First-principles data

A surface O atom (bonded to Si, and to Hf of the adsorbate; 0.4 Å below the adsorbate-free surface's top heavy atom) beside the adsorbed product of the step Hf-O-H* + SiCl4 → Hf-O-SiCl3* + HCl (earlier: HfCl4 binds at O-H and loses Cl as HCl, then H2O replaces the grafted group's Cl with OH, releasing HCl (three times)) on α-cristobalite SiO2(101) surface with 4.9 single silanol groups per nm² (at a coverage of 0.61/nm²) was studied in PBEsol ΔSCF on r2SCAN+rVV10 geometries (remark: its lab check passed, but had no case like this; the product may have lower forms), where its core-level O 1s binding energy (from the vacuum level of the adsorbate-free surface, calibrated to one measured line) equals 537.27 eV and its core-level O 1s binding-energy shift (relative to the substrate's own line) equals -0.67 eV.

An O atom (in CHO2; bonded to C; accepting an H bond from O) of reacted HCOOH (split into CHO2 (on Al) and H (on O)) on amorphous Al2O3 with 7.2 OH per nm² (coverage 0.90 per nm²) was studied in PBEsol ΔSCF on r2SCAN+rVV10 geometries (remark: one small patch, and a learned potential made the glass; the surface is metastable, as it has a lower form; other products may be lower), where its core-level O 1s binding energy (from the vacuum level of the adsorbate-free surface, calibrated to one measured line) equals 537.61 eV and its core-level O 1s binding-energy shift (relative to the substrate's own line) equals 1.57 eV.